Simulation summary

AM05 gives Ba3O9SnTa2 (P6_3/mmc) (remark: doubtful) a mean electron mass of 1.12 m_e.

optB86b-vdW gives Se4TeZr (Cmmm) (at p = 1.5 GPa) a calculated band gap of 0.0 eV.

DFT-PBEsol predicts that ordered PtNiSi0.5Ge1.5 (Pm) (biaxial ε∥ = -1.5%, (001) plane) has a density of states within about 0.2 eV of the Fermi level of 0.357 states/eV per atom, an energy relative to the unstrained cell of 5.136 meV/atom and a mean in-plane stress, positive in tension of -3.768 GPa.

revTPSS gives Fe2Ni9Pt (P4/mmm) (remark: doubtful: it includes the strain energy of another functional's geometry) an energy of formation of -0.1 eV/atom.

DFT-PBE predicts that Si8TaW3 (C2/m) (ε_[100] = +3%, uniaxial) has a volume of 14 Å³/atom.

DFT-PBEsol predicts that LiAgP2Se6 (C2) has an energy of formation of -0.2 eV/atom.

DFT-PBEsol gives KO6ScTi2 (Amm2) a hole mass (harmonic mean over directions) of 1.602 m_e.

DFT-PBEsol predicts that Hg3S2Se (P3m1) (at p = 3 GPa) has a volume of 25 Å³/atom.

HSE06+D3(BJ) gives a 2D sheet of ordered Sn0.75Ge0.25S0.25Se1.75 (both in-plane lattice constants changed by +2%) (remark: doubtful) an electron affinity of 5.4 eV.

DFT-PBEsol predicts that AlO6Sc2Y (P-6m2) (remark: doubtful) has a hole mass (harmonic mean over directions) of 2.715 m_e.

r2SCAN+rVV10 gives AsClHg2 (R3m) a density of states within about 0.2 eV of the Fermi level of 0.154 states/eV per atom.

DFT-PBEsol predicts that GeSiO4 (Cmmm) (+2.4% uniaxial strain along [001]) has a calculated band gap of 2.9 eV.

DFT (LDA) gives ordered In0.5Al0.5SnO3 (R3) a hole mass (harmonic mean over directions) of 2.225 m_e.

BLYP gives B6Y (Pm-3m) a density of states within about 0.2 eV of the Fermi level of 0.128 states/eV per atom, a shear modulus (Hill average) of 77.55 GPa, a Young's modulus (Hill average) of 201.2 GPa, an elastic constant C11 of 436.1 GPa, an elastic constant C12 of 29.89 GPa and an elastic constant C44 of 35.28 GPa. Experiment gives it a Young's modulus of 383 GPa.

PBE+D3(BJ) gives P2PbSi (P3m1) (-1.5% equibiaxial strain in (0001), other strain components zero) a mean distance to the nearest neighbour of 2.337 Å, a shortest distance from Si to its first shell of neighbours of 2.203 Å and a longest distance from Si to its first shell of neighbours of 2.319 Å.

DFT (LDA) predicts that wurtzite GaSb (P6_3mc) has an energy of formation of -0.1 eV/atom. In the lab, GaSb (F-43m) shows a formation enthalpy of -41.8 kJ/mol (298 K).